Calculated properties

At the DFT (r2SCAN) level, the (110) surface of RuIr4 (I4/m) (8.5 Å film) shows a D(E) averaged from about 0.2 eV below to about 0.2 eV above E_F of 1.173 states/eV per atom. At the DFT (PBEsol) level, tetragonal Al2PdZr2(100) surface (P4/mbm) (film thickness 9.7 Å) shows a D(E) averaged from about 0.2 eV below to about 0.2 eV above E_F of 0.772 states/eV per atom. At the DFT (PBEsol) level, the (100) surface of CuClI (P-1) (16.2 Å film) shows a D(E) averaged from about 0.2 eV below to about 0.2 eV above E_F of 0.875 states/eV per atom. According to HSEsol, the (100) surface of Ta2Ge (Pnma) (6.8 Å film) has a D(E) averaged from about 0.2 eV below to about 0.2 eV above E_F of 0.469 states/eV per atom. According to PBEsol+SOC, tetragonal AgBaSn(100) surface (P4/nmm) (film thickness 4.9 Å) (remark: doubtful) has a D(E) averaged from about 0.2 eV below to about 0.2 eV above E_F of 0.594 states/eV per atom. At the DFT (r2SCAN) level, the (110) surface of VWPd4 (P4/mmm) (7.7 Å film) shows a D(E) averaged from about 0.2 eV below to about 0.2 eV above E_F of 0.919 states/eV per atom. According to DFT (PBEsol), the (11-20) surface of Cr4AuGeC2 (P-6m2) (7.2 Å film) has a D(E) averaged from about 0.2 eV below to about 0.2 eV above E_F of 0.892 states/eV per atom, a spin polarization P close to the Fermi level of 3.38 % and a highest spin magnetic moment among all atomic sites of 1.944 Bohr magnetons. At the DFT (LDA) level, a (001) film of Sc2NiAl4Si2 (about 9 Å thick (on the ordered crystal's own axes), with Hf for the outermost Sc) shows a D(E) averaged from about 0.2 eV below to about 0.2 eV above E_F of 0.478 states/eV per atom. According to r²SCAN+D3(BJ), the (010) surface of Ca2Cu2Ga (C2/c) (11.1 Å film) has a D(E) averaged from about 0.2 eV below to about 0.2 eV above E_F of 0.585 states/eV per atom. At the GAM level, monoclinic CoNi2Sn4(110) surface (C2/m) (film thickness 7.6 Å) shows a D(E) averaged from about 0.2 eV below to about 0.2 eV above E_F of 0.784 states/eV per atom. According to HISS, monoclinic Au2PdSn2(001) surface (C2/c) (film thickness 13.1 Å) has a D(E) averaged from about 0.2 eV below to about 0.2 eV above E_F of 0.333 states/eV per atom. At the HISS level, tetragonal MoNb2Ni(110) surface (P4/mmm) (film thickness 9.1 Å) (remark: doubtful) shows a D(E) averaged from about 0.2 eV below to about 0.2 eV above E_F of 0.517 states/eV per atom. At the DFT (r2SCAN) level, tetragonal ordered Sr1.5Ca0.5Zn(110) surface (P4/mmm) (film thickness 8.2 Å) (remark: doubtful) shows a D(E) averaged from about 0.2 eV below to about 0.2 eV above E_F of 0.940 states/eV per atom. According to r²SCAN+SOC, tetragonal Si2WZr2(100) surface (P4/mbm) (film thickness 13.3 Å) has a D(E) averaged from about 0.2 eV below to about 0.2 eV above E_F of 0.624 states/eV per atom. At the DFT (r2SCAN) level, tetragonal Al4CuIr3(110) surface (P4/mmm) (film thickness 8.4 Å) (remark: doubtful) shows a D(E) averaged from about 0.2 eV below to about 0.2 eV above E_F of 0.369 states/eV per atom. According to DFT (PBEsol), orthorhombic CoFe(010) surface (Cmme) (film thickness 7.9 Å) has a D(E) averaged from about 0.2 eV below to about 0.2 eV above E_F of 1.086 states/eV per atom, a spin polarization P close to the Fermi level of -70.30 % and a highest spin magnetic moment among all atomic sites of 2.715 Bohr magnetons. At the DFT (r2SCAN) level, the (110) surface of HfNbMnCo (F-43m) (6.5 Å film) shows a D(E) averaged from about 0.2 eV below to about 0.2 eV above E_F of 0.839 states/eV per atom, a spin polarization P close to the Fermi level of -22.34 % and a highest spin magnetic moment among all atomic sites of 3.547 Bohr magnetons. According to hybrid DFT (HSE06), orthorhombic Ca2Ni2Zn(100) surface (Immm) (film thickness 8.2 Å) has a D(E) averaged from about 0.2 eV below to about 0.2 eV above E_F of 0.427 states/eV per atom. According to DFT (PBEsol), the (100) surface of Fe5Ir4 (I4/mmm) (7.8 Å film) has a D(E) averaged from about 0.2 eV below to about 0.2 eV above E_F of 1.477 states/eV per atom, a spin polarization P close to the Fermi level of -5.76 % and a highest spin magnetic moment among all atomic sites of 2.767 Bohr magnetons. According to DFT (r2SCAN), orthorhombic CaGa2Ru(100) surface (Pnma) (film thickness 7.3 Å) has a D(E) averaged from about 0.2 eV below to about 0.2 eV above E_F of 0.483 states/eV per atom. At the hybrid DFT (HSE06) level, cubic CoMnRhZn (F-43m) shows a D(E) averaged from about 0.2 eV below to about 0.2 eV above E_F of 0.402 states/eV per atom, a spin polarization P close to the Fermi level of -54.00 % and a highest spin magnetic moment among all atomic sites of 3.961 Bohr magnetons. At the HSE12 level, tetragonal Ag4Cu(100) surface (I4/m) (film thickness 9.5 Å) (remark: doubtful) shows a D(E) averaged from about 0.2 eV below to about 0.2 eV above E_F of 0.209 states/eV per atom. At the r²SCAN+SOC level, orthorhombic GeLaPt2(100) surface (Pnma) (film thickness 7.6 Å) shows a D(E) averaged from about 0.2 eV below to about 0.2 eV above E_F of 0.573 states/eV per atom. At the optB86b-vdW level, an ultrathin sheet of monoclinic HfSe2TaTe2 (Cm) (3 ML) shows a D(E) averaged from about 0.2 eV below to about 0.2 eV above E_F of 0.487 states/eV per atom.